[DFT (r2SCAN)] CaPd2B (P6_222, no. 180): V_zz(Ca) = -0.99 ×10²¹ V/m², Ca-site field-gradient asymmetry parameter = 0.26, magnitude of C_Q(Ca) = 0.973 MHz, highest-frequency Ca NQR line = 0.207 MHz, V_zz(Pd) = 6.99 ×10²¹ V/m², Pd-site field-gradient asymmetry parameter = 0.85
[r²SCAN+U] Cs2NaCeBr6 double perovskite: V_zz(Cs) = 0.00 ×10²¹ V/m², V_zz(Na) = 0.00 ×10²¹ V/m², V_zz(Ce) = 0.00 ×10²¹ V/m², V_zz(Br) = 5.53 ×10²¹ V/m², Br-site field-gradient asymmetry parameter = 0.00, magnitude of C_Q(Br) = 41.3 MHz
[DFT (r2SCAN)] SrGaPO (P6_3mc, no. 186): V_zz(Sr) = 7.74 ×10²¹ V/m², Sr-site field-gradient asymmetry parameter = 0.00, magnitude of C_Q(Sr) = 57.1 MHz, highest-frequency Sr NQR line = 9.52 MHz, V_zz(Ga) = -3.40 ×10²¹ V/m², Ga-site field-gradient asymmetry parameter = 0.00
[DFT (r2SCAN)] CaLa3Rh2Si6 (P6/mmm, no. 191): V_zz(Ca) = 0.43 ×10²¹ V/m², Ca-site field-gradient asymmetry parameter = 0.00, magnitude of C_Q(Ca) = 0.428 MHz, highest-frequency Ca NQR line = 0.092 MHz, V_zz(La) = -7.12 ×10²¹ V/m², La-site field-gradient asymmetry parameter = 0.91
[DFT (r2SCAN)] Cu2InBSe4 (I-4): V_zz(In) = -3.02 ×10²¹ V/m², In-site field-gradient asymmetry parameter = 0.00, magnitude of C_Q(In) = 56.5 MHz, highest-frequency In NQR line = 9.41 MHz, V_zz(B) = 0.008 ×10²¹ V/m², B-site field-gradient asymmetry parameter = 0.00
[DFT (r2SCAN)] MgIn2GeN4 (I-42m, no. 121): V_zz(Mg) = 2.01 ×10²¹ V/m², Mg-site field-gradient asymmetry parameter = 0.00, magnitude of C_Q(Mg) = 9.68 MHz, highest-frequency Mg NQR line = 2.90 MHz, V_zz(In) = -2.91 ×10²¹ V/m², In-site field-gradient asymmetry parameter = 0.00
[DFT (r2SCAN)] Na2Y2HfS6 (C2/m, no. 12): V_zz(Hf) = -5.46 ×10²¹ V/m², Hf-site field-gradient asymmetry parameter = 0.04, magnitude of C_Q(Hf) = 445 MHz, highest-frequency Hf NQR line = 95.2 MHz
[r²SCAN+U] FeGa2TeO8 (Cmmm): V_zz(Fe) = 2.25 ×10²¹ V/m², Fe-site field-gradient asymmetry parameter = 0.22, V_zz(Ga) = -3.45 ×10²¹ V/m², Ga-site field-gradient asymmetry parameter = 0.80, magnitude of C_Q(Ga) = 14.3 MHz, highest-frequency Ga NQR line = 7.87 MHz
[DFT (r2SCAN)] Fe3Ni2N (P4_132, no. 213): V_zz(N) = 0.99 ×10²¹ V/m², N-site field-gradient asymmetry parameter = 0.00, magnitude of C_Q(N) = 0.490 MHz, highest-frequency N NQR line = 0.367 MHz
[DFT (r2SCAN)] PdPt2B (Pnma, no. 62): V_zz(Pd) = 4.97 ×10²¹ V/m², Pd-site field-gradient asymmetry parameter = 0.27, magnitude of C_Q(Pd) = 79.3 MHz, highest-frequency Pd NQR line = 23.4 MHz, V_zz(B) = 0.69 ×10²¹ V/m², B-site field-gradient asymmetry parameter = 0.76
[r²SCAN+rVV10] Zn3(TeO3)2Cl2 (C2/m, no. 12): V_zz(Te) = -45.6 ×10²¹ V/m², Te-site field-gradient asymmetry parameter = 0.19, V_zz(Cl) = 5.25 ×10²¹ V/m², Cl-site field-gradient asymmetry parameter = 0.03, magnitude of C_Q(Cl) = 10.4 MHz, highest-frequency Cl NQR line = 5.18 MHz
[DFT (r2SCAN)] Ca2Pt5Ga4 (Fmmm, no. 69): V_zz(Ca) = -1.10 ×10²¹ V/m², Ca-site field-gradient asymmetry parameter = 0.96, magnitude of C_Q(Ca) = 1.09 MHz, highest-frequency Ca NQR line = 0.210 MHz, V_zz(Ga) = -9.71 ×10²¹ V/m², Ga-site field-gradient asymmetry parameter = 0.62
[DFT (r2SCAN)] Sc4CuAgGa2 (R-3m, no. 166): V_zz(Cu) = 0.35 ×10²¹ V/m², Cu-site field-gradient asymmetry parameter = 0.00, magnitude of C_Q(Cu) = 1.86 MHz, highest-frequency Cu NQR line = 0.932 MHz, V_zz(Ag) = -0.59 ×10²¹ V/m², Ag-site field-gradient asymmetry parameter = 0.00
[DFT (r2SCAN)] Ba2MgNbO6 (Fm-3m, no. 225): V_zz(Ba) = 0.00 ×10²¹ V/m², V_zz(Mg) = 0.00 ×10²¹ V/m², V_zz(Nb) = 0.00 ×10²¹ V/m², V_zz(O) = -2.06 ×10²¹ V/m², O-site field-gradient asymmetry parameter = 0.00, magnitude of C_Q(O) = 1.27 MHz
[r²SCAN+rVV10] Sr2PtBiN (P4/mmm, no. 123): V_zz(Sr) = 3.36 ×10²¹ V/m², Sr-site field-gradient asymmetry parameter = 0.48, magnitude of C_Q(Sr) = 24.8 MHz, highest-frequency Sr NQR line = 4.05 MHz, V_zz(Bi) = 72.8 ×10²¹ V/m², Bi-site field-gradient asymmetry parameter = 0.00
[DFT (r2SCAN)] GdY2Rh2PdTl3 (Amm2, no. 38): V_zz(Gd) = 4.68 ×10²¹ V/m², Gd-site field-gradient asymmetry parameter = 0.64, magnitude of C_Q(Gd) = 144 MHz, highest-frequency Gd NQR line = 76.5 MHz, V_zz(Y) = 3.29 ×10²¹ V/m², Y-site field-gradient asymmetry parameter = 0.14
[DFT (r2SCAN)] Sc3CrAl3Ge2 (P-62m): V_zz(Ge) = -5.13 ×10²¹ V/m², Ge-site field-gradient asymmetry parameter = 0.04, magnitude of C_Q(Ge) = 24.3 MHz, highest-frequency Ge NQR line = 4.05 MHz
[r²SCAN+U] Ca2EuCu2O4Cl2 (I4/mmm): V_zz(Cl) = -0.15 ×10²¹ V/m², Cl-site field-gradient asymmetry parameter = 0.21, magnitude of C_Q(Cl) = 0.298 MHz, highest-frequency Cl NQR line = 0.150 MHz
[r²SCAN+U] Rb2SrPuBr6 (P21/c): V_zz(Rb) = -1.56 ×10²¹ V/m², Rb-site field-gradient asymmetry parameter = 0.59, magnitude of C_Q(Rb) = 5.03 MHz, highest-frequency Rb NQR line = 2.66 MHz, V_zz(Sr) = 0.60 ×10²¹ V/m², Sr-site field-gradient asymmetry parameter = 0.88
[DFT (r2SCAN)] BaPdCuGe2 (I-4m2, no. 119): V_zz(Ge) = 9.72 ×10²¹ V/m², Ge-site field-gradient asymmetry parameter = 0.04, magnitude of C_Q(Ge) = 46.0 MHz, highest-frequency Ge NQR line = 7.67 MHz
[r²SCAN+rVV10] BaHI2 (C2/m, no. 12): V_zz(Ba) = 4.26 ×10²¹ V/m², Ba-site field-gradient asymmetry parameter = 0.07, magnitude of C_Q(Ba) = 24.3 MHz, highest-frequency Ba NQR line = 12.2 MHz, V_zz(H) = 2.98 ×10²¹ V/m², H-site field-gradient asymmetry parameter = 0.08
[DFT (r2SCAN)] ZnSnAsP (Cc, no. 9): V_zz(As) = -17.0 ×10²¹ V/m², As-site field-gradient asymmetry parameter = 0.55, magnitude of C_Q(As) = 128 MHz, highest-frequency As NQR line = 67.0 MHz, V_zz(P) = -6.37 ×10²¹ V/m², P-site field-gradient asymmetry parameter = 0.71
[DFT (r2SCAN)] PtS (P4_2/m, no. 84): V_zz(S) = -3.55 ×10²¹ V/m², S-site field-gradient asymmetry parameter = 0.07, magnitude of C_Q(S) = 5.96 MHz, highest-frequency S NQR line = 2.98 MHz
[DFT (r2SCAN)] Ca2Ti2O5Se2 (C2/m, no. 12): V_zz(Ca) = 0.61 ×10²¹ V/m², Ca-site field-gradient asymmetry parameter = 0.82, magnitude of C_Q(Ca) = 0.603 MHz, highest-frequency Ca NQR line = 0.120 MHz, V_zz(Ti) = 3.67 ×10²¹ V/m², Ti-site field-gradient asymmetry parameter = 0.01